First-principles data

Q: What does MS2 give for CoAlO<sub>3</sub> (space group R-3, rhombohedral) (at 6 gigapascals)?
A: The average electron effective mass is 1.90 m₀.

Q: What does r2SCAN give for Mg<sub>2</sub>CdIn<sub>2</sub>SiO<sub>8</sub> (space group Cm, monoclinic) ((001)-plane biaxial strain: -0.8%)?
A: The average electron effective mass is 0.30 m₀.

Task: estimate the LDA result for InGaAl4As6 (space group C222) (+2.4% biaxial strain in the (001) plane).
Answer: average electron effective mass 0.06 m₀

Q: What does mBJ give for MgZn2O3 (space group Cmc21) (+3% biaxial strain in the (001) plane)?
A: The average electron effective mass is 0.38 m₀.

Task: estimate the PBEsol result for 2H-AuAlO<sub>2</sub> ((0001)-plane biaxial strain: +0.5%).
Answer: average electron effective mass 0.54 m₀

Q: What does GFN1-xTB (tight binding) give for GeTi<sub>3</sub>O<sub>8</sub> (space group P312, trigonal) (-1.5% axial strain in the [0001] direction)?
A: The average electron effective mass is 2.29 m₀.

Q: What does PBE give for zirconia (space group P4<sub>2</sub>/nmc, tetragonal)?
A: The average electron effective mass is 0.81 m₀.

Task: estimate the LDA result for SrCaTiSnO<sub>6</sub> (space group I-4, tetragonal) ((100)-plane biaxial strain: -1.5%) (remark: doubtful).
Answer: average electron effective mass 0.67 m₀

Task: estimate the mBJ result for LaLuO3 (space group R-3c) (at 16 GPa) (remark: doubtful).
Answer: average electron effective mass 2.46 m₀

Task: estimate the rSCAN result for Zr<sub>3</sub>GeO<sub>8</sub> (space group Pmmm, orthorhombic).
Answer: average electron effective mass 1.01 m₀

Q: What does LDA give for SiSe2 (space group P6222)?
A: The average electron effective mass is 0.16 m₀.

Task: estimate the RPBE result for CaLa<sub>3</sub>As<sub>3</sub>S (space group P-6m2, hexagonal).
Answer: average electron effective mass 0.61 m₀

Q: What does PBE give for cubic perovskite strontium hafnate?
A: The average electron effective mass is 0.49 m₀.

Task: estimate the PBEsol result for Cs2CaV4O12 (space group P4/mmm).
Answer: average electron effective mass 2.10 m₀

Q: What does PBE+D3(BJ) give for HfZrCl<sub>8</sub> (space group P2, monoclinic) (remark: doubtful)?
A: The average electron effective mass is 6.60 m₀.

Task: estimate the PBE result for SrPbZr2O6 (space group I-42m).
Answer: average electron effective mass 0.49 m₀